{"formula": "MgHgSe₂", "sg": "R3m, no. 160", "case": "-2% (101̄0) biaxial strain", "xc": "PET-OMat-S (machine-learned potential)", "E_strained − E_unstrained [meV atom⁻¹]": 4.496, "average in-plane normal stress (+ tensile, − compressive) [GPa]": -1.264}
{"formula": "HfZr₃O₈", "sg": "Pmm2, no. 25", "case": "+2.4% (100) biaxial strain", "xc": "DFT-r2SCAN", "E_strained − E_unstrained [meV atom⁻¹]": 10.12, "average in-plane normal stress (+ tensile, − compressive) [GPa]": 5.894}
{"formula": "Be₃MnAu₃Hg", "sg": "R3, no. 146", "case": "+3% (0001) biaxial strain", "xc": "PET-OMat-S (machine-learned potential)", "E_strained − E_unstrained [meV atom⁻¹]": 12.54, "average in-plane normal stress (+ tensile, − compressive) [GPa]": 4.325}
{"formula": "HgZnS2", "sg": "P3m1", "case": "+1% biaxial strain in the (10-10) plane", "xc": "PBE+D3(BJ)", "E_strained − E_unstrained [meV atom⁻¹]": 1.258, "average in-plane normal stress (+ tensile, − compressive) [GPa]": 0.834}
{"formula": "cubic SrTiO3", "sg": "Pm-3m", "case": "+1.5% biaxial strain in the (111) plane", "xc": "DFT-PBEsol", "E_strained − E_unstrained [meV atom⁻¹]": 5.768, "average in-plane normal stress (+ tensile, − compressive) [GPa]": 5.383}
{"formula": "MgCdHg2Te4", "sg": "Pmm2", "case": "-1.5% uniaxial strain along [001]", "xc": "DFT-r2SCAN", "E_strained − E_unstrained [meV atom⁻¹]": 0.558, "uniaxial stress (+ tensile, − compressive) [GPa]": -0.321}
{"formula": "NaH", "sg": "Fm3̄m, no. 225", "case": "+1% (001) biaxial strain", "xc": "SevenNet-0 (machine-learned potential)", "E_strained − E_unstrained [meV atom⁻¹]": 0.337, "average in-plane normal stress (+ tensile, − compressive) [GPa]": 0.379}
{"formula": "ZrTa₂W₃C₆", "sg": "Cm, no. 8", "case": "uniaxial strain ∥ [010]: +1.6%", "xc": "PET-OMat-S (machine-learned potential)", "E_strained − E_unstrained [meV atom⁻¹]": 3.583, "uniaxial stress (+ tensile, − compressive) [GPa]": 6.260}
{"formula": "W3MoIr2Cu2", "sg": "Pm", "case": "+1.5% biaxial strain in the (010) plane", "xc": "SevenNet-l3i5 (machine-learned potential)", "E_strained − E_unstrained [meV atom⁻¹]": 8.221, "average in-plane normal stress (+ tensile, − compressive) [GPa]": 5.734}
{"formula": "In₂GaN₃", "sg": "P3m1, no. 156", "case": "sheared by +4.5% between the [11̄00] and [0001] axes", "xc": "GFN1-xTB (tight binding)", "E_strained − E_unstrained [meV atom⁻¹]": 2.787, "shear stress [GPa]": 1.255}
{"formula": "WMo₅N₆", "sg": "P3̄m1, no. 164", "case": "sheared by +4.5% between the [0001] and [112̄0] axes", "xc": "PET-OMAD-S (machine-learned potential)", "E_strained − E_unstrained [meV atom⁻¹]": 18.07, "shear stress [GPa]": 13.06}
{"formula": "BeO", "sg": "P42/mnm", "case": "-1% biaxial strain in the (001) plane", "xc": "DFT-PBEsol", "E_strained − E_unstrained [meV atom⁻¹]": 1.995, "average in-plane normal stress (+ tensile, − compressive) [GPa]": -4.106}
{"formula": "LaCuS₂", "sg": "P2₁/c, no. 14", "case": "uniaxial strain ∥ [010]: -2%", "xc": "SevenNet-0 (machine-learned potential)", "E_strained − E_unstrained [meV atom⁻¹]": 2.111, "uniaxial stress (+ tensile, − compressive) [GPa]": -1.644}
{"formula": "body-centered tetragonal In", "case": "+3% (001) biaxial strain", "xc": "PET-OMAD-S (machine-learned potential)", "remark": "doubtful", "E_strained − E_unstrained [meV atom⁻¹]": 0.926, "average in-plane normal stress (+ tensile, − compressive) [GPa]": 0.249}
{"formula": "SiGe₃O₈", "sg": "C2, no. 5", "case": "+3% strain along [100], no Poisson relaxation", "xc": "DFT-PBEsol", "E_strained − E_unstrained [meV atom⁻¹]": 1.601, "uniaxial stress (+ tensile, − compressive) [GPa]": 1.177}
{"formula": "HfZr2TiO8", "sg": "C222", "case": "+1.6% uniaxial strain along [001]", "xc": "DFT-PBEsol", "E_strained − E_unstrained [meV atom⁻¹]": 1.380, "uniaxial stress (+ tensile, − compressive) [GPa]": 2.035}
{"formula": "LaLuO3", "sg": "P3m1", "case": "+1.5% biaxial strain in the (0001) plane", "xc": "PW91", "E_strained − E_unstrained [meV atom⁻¹]": 4.979, "average in-plane normal stress (+ tensile, − compressive) [GPa]": 3.658}
{"formula": "VNb₅N₆", "sg": "P6̄m2, no. 187", "case": "+2% (112̄0) biaxial strain", "xc": "PET-OMAD-S (machine-learned potential)", "E_strained − E_unstrained [meV atom⁻¹]": 14.54, "average in-plane normal stress (+ tensile, − compressive) [GPa]": 11.39}
{"formula": "Fe₃Co₂Ni₂", "sg": "Cm, no. 8", "case": "+3% (010) biaxial strain", "xc": "MACE-MPA-0 (machine-learned potential)", "E_strained − E_unstrained [meV atom⁻¹]": 20.25, "average in-plane normal stress (+ tensile, − compressive) [GPa]": 8.753}
{"formula": "La₂TaSbO₈", "sg": "Cm, no. 8", "case": "+2% (010) biaxial strain", "xc": "vdW-DF-cx", "remark": "doubtful: it includes the strain energy of another functional's geometry", "E_strained − E_unstrained [meV atom⁻¹]": 7.141}
{"formula": "cubic Y2O3", "sg": "Ia-3", "case": "+2.4% biaxial strain in the (001) plane, other dimensions held", "xc": "DFT-r2SCAN", "remark": "doubtful", "E_strained − E_unstrained [meV atom⁻¹]": 16.33}
{"formula": "1T-HfS2", "sg": "P-3m1", "case": "-1.5% biaxial strain in the (0001) plane", "xc": "PBE+D3(BJ)", "E_strained − E_unstrained [meV atom⁻¹]": 5.567, "average in-plane normal stress (+ tensile, − compressive) [GPa]": -2.719}
{"formula": "CoAl", "sg": "Cm, no. 8", "case": "+2% (010) biaxial strain, out-of-plane dimension fixed", "xc": "SevenNet-0 (machine-learned potential)", "E_strained − E_unstrained [meV atom⁻¹]": 9.455, "average in-plane normal stress (+ tensile, − compressive) [GPa]": 5.976}
{"formula": "Nb₂TiVO₈", "sg": "Cm, no. 8", "case": "uniaxial strain ∥ [010]: -0.75%", "xc": "MACE-MPA-0 (machine-learned potential)", "E_strained − E_unstrained [meV atom⁻¹]": 0.377, "uniaxial stress (+ tensile, − compressive) [GPa]": -1.194}